{"compound": "monoclinic HfO2", "space_group": "P21/c", "system": "F on O's site, threefold O site, charge +1, no free-carrier scattering, 1e20 defects/cm³, averaged over directions", "method": "PBEsol (partly with r²SCAN force constants) + T-matrix and Boltzmann transport", "remark": "the same calculation in r2SCAN missed its lab check on dopants that give free carriers; the defect's scattering is probably a little low; the host's anharmonic force constants fit less well than usual", "lattice thermal conductivity at 200 K [W/(m K)]": 20.6, "lattice thermal conductivity at 400 K [W/(m K)]": 9.25, "lattice thermal conductivity at 600 K [W/(m K)]": 6.19}